Simulation summary

ωB97M-V/SMD//B3LYP-D4 with no outer waters gives aqueous [Ru(C3H2O4)(OH)(H2O)3] (octahedral, doublet, ligand bound by 2 carboxyl O; ligand, in any protonation state: malonate) an IAO charge on Ru of 1.32 e, an intrinsic atomic orbital charge on the malonate ligand of -1.38 e, a mean IAO partial charge on the H₂O ligands of 0.18 e, an IAO charge on the hydroxide ligand of -0.49 e, a max q_IAO(H) of 0.443 e and an integrated spin density on Ru of 0.86.
B2GP-PLYP-D3(BJ)//ωB97X-D3(BJ) gives gaseous Mo(NtBu)2H (name: bis(tert-butylimido)hydridomolybdenum) (remark: not checked against measurements; a ground state's spin is unsure) an electron affinity E(optimized neutral) − E(optimized anion) of 1.01 eV.
ωB97X-D3(BJ) predicts that gaseous SbEtCl2 (name: dichloro(ethyl)antimony) has a Sb–C distance (center to ligand) of 2.135 Å, a Sb–Cl distance (center to ligand) of 2.338 Å, a smallest ∠(C–Sb–Cl) of 95 °, a ∠(C–Sb–Cl)_max of 96 ° and a Cl–Sb–Cl angle of 98 °.
scalar-relativistic r2SCAN gives the Cd–Te pair (neutral atoms, isolated) (unrestricted formalism, lowest electronic state obtained) (remark: spin-contaminated, so the true ground state's may differ) a number of excess majority-spin electrons at a distance of 0.9 Å of 0.00.
r2SCAN+rVV10 predicts that tetragonal (P42/nmc) Hf0.5Zr0.5O2 with Al on 6.25% of the cation sites, Ce on 3.12% of the cation sites and compensating vacancies on 1.56% of the O sites (stress-free, one quasi-random Zr15Hf14Al2CeO63 cell) (remark: the tetragonal cell is distorted, and is tetragonal only on average; the cell is held, and may deform if free) has a Born effective charge Z* of Al (average) of 3.11 e, a Born effective charge Z* of Hf (average) of 5.25 e, a Born effective charge Z* of Zr (average) of 5.33 e, a Born effective charge Z* of Ce (average) of 5.33 e and a Born effective charge Z* of O (average) of -2.62 e.
r2SCAN-D4/SMD//B3LYP-D4 with 12 explicit outer waters gives the aqueous half-reaction [MoOF3(H2O)2] + H⁺ + e⁻ ⇌ [MoF3(OH)(H2O)2] (remark: the method's mean absolute error on like measurements is 0.30 V) a standard reduction potential on the SHE scale of -0.58 V.
harmonic transition-state theory on RPBE//rev-vdW-DF2 gives the reaction Al(CH3)2* + CoCl2* → Al(CH3)2Cl* + CoCl* on Al/Co-terminated CoAl(110) (remark: the saddle has no imaginary mode on a rigid slab; close to its periodic image, so may depend on the cell's size; a lower path, on which other bonds change too, may exist; the barrier may be too low, as DFT didn't follow the whole path) a log₁₀(k1/s⁻¹), forward step, per site with θ = 1 for each adsorbed reactant, T = 200 °C of 7.2, a log₁₀(k1/s⁻¹), forward step, per site with θ = 1 for each adsorbed reactant, T = 300 °C of 8.0 and a log₁₀(k1/s⁻¹), forward step, per site with θ = 1 for each adsorbed reactant, T = 400 °C of 8.5.
HSE06-D3(BJ)//r2SCAN+rVV10 predicts that the reaction Mg* + SnCl4(g) → [1 Sn in Mg's place, with 2 Cl adsorbed]* + MgCl2(g) at a top Mg atom (originally bonded to 5 O) on adsorbate-free MgO(100) (A = 1.41 nm² per surface cell) (remark: not checked against measurements) has a reaction energy of the conversion of -0.06 eV.
CCSD(T)//ωB97X-D3(BJ) gives the gas-phase dissociative ionization e⁻ + ZnMe(OEt) → Zn(OEt)⁺ + CH3 + 2 e⁻ (remark: not checked against measurements) a reaction threshold energy from thermochemistry at 0 K of 11.39 eV.
r2SCAN molecular dynamics predicts that the recoil ejection of F from the surface of rearranged form of amorphous SiO2 with F (single recoil event of 8.741 eV, outermost F knocked outward at 0° to the surface normal, 1 F-Si bond to the substrate, 1.45 nm² supercell at 0 K) (remark: a learned potential made the glass) has an outward normal displacement of F at t = 5.93 fs of 0.54 Å, an outward normal displacement of F at t = 12.92 fs of 1.06 Å, an outward normal displacement of F at t = 21.68 fs of 1.58 Å, an outward normal displacement of F at t = 32.79 fs of 2.07 Å, an outward normal displacement of F at t = 46.16 fs of 2.55 Å and an outward normal displacement of F at t = 61.28 fs of 3.02 Å.
transition-state theory on optB88-vdW//r2SCAN+rVV10 gives the reaction [C5H7O2]* + Mo(NtBu)2(NMe2)2 → NMe2* + [C5H7O2]Mo(NtBu)2(NMe2)* (Mo(NtBu)2(NMe2)2 = bis(tert-butylimido)bis(dimethylamido)molybdenum) at a full inhibitor layer of acetylacetone (enol) (bound by Hacac → C5H7O2* + ½ H2; 2.7 per nm²) on bare tungsten(110) (1.48 nm² supercell, gas pressure 10 Pa) (remark: not checked against measurements; a higher saddle may lie on the way; with estimated vibrations) an Arrhenius activation energy of the surface reaction starting from the adsorbed state at 250 °C of 3.78 eV, a log10 of the forward rate constant from the adsorbed state (s⁻¹) at 250 °C of -27.1, a log10 of the back-reaction rate constant in s⁻¹ at 250 °C of 1.9 and a log10 of the site-normalized forward reaction rate in s⁻¹ at 250 °C, treating the reaction as irreversible of -33.5.
HSE06 on r2SCAN geometries predicts that an O atom (bonded to 1 In, 1 Ga and 1 Zn; 1.96 Å from the defect) at interstitial H (charge +1; as a hydroxyl; nearest metals In at 2.4 Å, In at 2.6 Å, In at 2.7 Å, Zn at 2.7 Å and In at 3.1 Å) in amorphous In-Ga-Zn oxide (In:Ga:Zn = 4:1:1) (remark: such values missed their lab check; a learned potential made the glass) has a nuclear quadrupole coupling constant C_Q of ¹⁷O of 4.80 MHz.
r2SCAN ΔSCF on r2SCAN+rVV10 geometries predicts that a C atom (in C6H18N3Zr; bonded to 3 H and N; C-N 1.47 Å; one of 5 alike) of reacted Zr(NMe2)4 (split into C6H18N3Zr (on O and Zr) and C2H6N (on Zr)) on clean (-111) face of ZrO2 in the monoclinic phase (adsorbed at an areal density of 0.75/nm²) (remark: its lab check passed, but had no case like this; other products may be lower) has a C 1s core-level binding energy (CLBE, from the surface's pre-adsorption vacuum level, aligned to one measured peak) of 290.56 eV.
harmonic transition-state theory on optB88-vdW//rev-vdW-DF2 predicts that scission of surface-bound Mo(CH2CHCH2)(CO)2 into surface-bound Mo(CH2CHCH2)(CO) and CO on Mo(321) (remark: the same calculation in rev-vdW-DF2 missed its lab check on barriers; the saddle has no imaginary mode on a rigid slab) has a base-10 logarithm of the forward reaction rate constant in s⁻¹ at 200 °C of 6.8, a base-10 logarithm of the forward reaction rate constant in s⁻¹ at 300 °C of 7.8, a base-10 logarithm of the forward reaction rate constant in s⁻¹ at 400 °C of 8.5 and a 300 °C reverse rate constant per site at unit coverages, log10(k/s⁻¹) of 6.8.
r2SCAN on HSE06 geometries predicts that Fe on Ti's site in anatase TiO2 (I41/amd) (charge +1, spin 3/2, about D2d symmetry, nucleus: Ti with 6 O at 1.91 to 2.01 Å, 3.8 Å from the atom with the most spin, mean of 4 alike) (remark: hardly checked against measurements for such a metal; a lower, rearranged state exists; in a test radical the isotropic part was over 25% off the all-electron value) has an A_iso(⁴⁷Ti) of -0.52 MHz and an axial component of the ⁴⁷Ti hyperfine tensor, (A∥ − a_iso)/2 of -0.14 MHz.
r²SCAN gives a carbon interstitial in zinc-blende GeSi (chemically ordered alloy, total spin moment of 1 μ_B in the +1 charge state and 0 μ_B in the 0 charge state) (remark: such energies were too low in their lab check) a vertical transition energy for radiative electron capture, initial charge state +1 of 0.58 eV, an optical ionization energy (vertical) for electron detrapping from charge 0 of 0.75 eV and an optical ionization energy (vertical) for hole detrapping from charge +1 of 0.20 eV.